Calculated properties

Calculations on a Si dangling bond (backed by two C and one O) near the interface of SiO2 on 3C-SiC(001) (0.8 Å into the 3C-SiC from interface 1, total charge 0, reaction: Si• + H2 → Si-H + H) with DFT-HSE06 (remark: one path at one site in one model; may include a change elsewhere in the stack; the reactants have a lower arrangement; this method missed its lab check) yield an activation barrier in the forward direction of 0.69 eV. Calculations on the band of the torsion of OH bonded to B (mixed with the skeletal bend at B bonded to three O; the lower in wavenumber of 2 such; 2 modes per cell) at the reacting site before the step B-O-H* + Hf(NMe2)4 → B-O-Hf(NMe2)3* + HNMe2 (earlier: BCl3 binds at O-H and loses Cl as HCl, then H2O replaces the grafted group's Cl with OH, releasing HCl (twice)) on hydroxylated α-cristobalite SiO2(101) (single silanols, 4.9 OH/nm²) (1.6 nm² supercell) with DFT-PBEsol (remark: such values missed their lab check in r2SCAN+rVV10; less sure, as it couples to atoms that were held) yield an intensity-weighted ⟨ν̃_harm⟩ of 489 1/cm.